Computed values

| Formula | Case | Method | Calculated thin-slab energy gap before the reaction step, taking surface states into account [eV] | Slab HOMO energy vs. vacuum before the reaction step [eV] | Slab conduction band minimum (CBM) including surface states, relative to vacuum, before reaction [eV] | Calculated band gap of the thin slab with adsorbed products, including surface states [eV] |
|---|---|---|---|---|---|---|
| low-quartz SiO2 (0001) surface covered with geminal silanols at 9.7 OH groups per nm² | etch step (*O)2SiF2 + SF4(g) → (*O)SiF3 + *OSF3 (SF4 breaking the Si-O back bond), 1.44 nm² cell | HSE06-D3(BJ)//r²SCAN+rVV10 | 7.41 | -9.11 | -1.70 | 6.69 |